crystal; space group; case; functional; remark; result
cubic Mg₆NiO₈; Fm3̄m; neutral Mg interstitial (Mgᵢ), vs. pure elements, 30 atoms/cell; hybrid DFT (HSE06); doubtful: it includes the strain energy of another functional's geometry; energy of formation -5.44 eV
trigonal HfZrAsP; P3̄m1; Ta replacing Hf (Ta_Hf), sublattice concentration 1/8; optB88-vdW; doubtful: it includes the strain energy of another functional's geometry; ΔE_sub 1.42 eV
monoclinic Sn₂Si₃; Cm; neutral Sn monovacancy (V_Sn) (site 1 of 4), 30 atoms/cell; DFT (r2SCAN); doubtful: a label or description may not fit the structure that was computed; mean outward relaxation of the nearest neighbours around the defect -0.784 Å
orthorhombic Cd₃S₂Te; Imm2; (100) surface, 4.3 Å thin film; DFT-PBEsol; -; ionization potential 5.75 eV
tetragonal CaTiIr₂Ge; I4̄m2; -; DFT-PBEsol; -; "single-crystal elastic constant C33 245.0 GPa; single-crystal elastic constant C44 32.09 GPa; ν (Hill average) 0.389; polycrystalline longitudinal elastic wave velocity v_l 4.355 km/s; v_t (polycrystal) 1.854 km/s; elastic Debye temperature θ_D 237.3 K"
NaN3; R-3m; (10-10) surface, 6.3 Å film; hybrid DFT (HSE06); -; ionization potential 5.94 eV
rhombohedral PdAu; R3̄m; Ag replacing Au (Ag_Au), sublattice concentration 1/16; PET-OMat-S (machine-learned potential); -; ΔE_sub -0.03 eV
monoclinic Bi₂SSeI₂; Pm; sheet, N = 3 layers; r2SCAN+rVV10; doubtful; ionization potential 6.07 eV
rhombohedral MgHf₂C; R3̄m; (112̄0) surface, 6.5 Å thin film; hybrid DFT (HSE06); -; calculated band-gap energy 0.00 eV
orthorhombic Ga₅N₂P₃; Imm2; (100) surface, 3.6 Å thin film; DFT (r2SCAN); -; electron affinity 3.46 eV
orthorhombic beryllium silicon nitride; -; (010) surface, 11.5 Å thin film; DFT-PBEsol; -; ionization potential 6.39 eV
tetragonal Mn₂CoZn; P4mm; (110) surface, 8.0 Å thin film; DFT (r2SCAN); doubtful: it includes the strain energy of another functional's geometry; γ_surf 1.71 J/m2
orthorhombic Pt₄ZnIn₂Ga; Fmm2; -; r2SCAN+D3(BJ); -; average DOS within approximately ±0.4 eV of the Fermi level 0.372 states/eV per atom
Sc2CoNiGa10; P4/mmm; neutral Sc vacancy, 28-atom cell, from the pure elements; r2SCAN+SOC; -; energy of formation 2.47 eV
tetragonal Sr₂Cu; I4/mmm; (101) surface, 11.0 Å thin film; DFT (r2SCAN); -; workfunction 2.60 eV
rhombohedral Mg₄Au₃Cu; R3̄m; neutral Mg-on-Cu antisite (Mg_Cu), 32 atoms/cell; DFT-PBEsol; -; average DOS within approximately ±0.4 eV of the Fermi level 0.295 states/eV per atom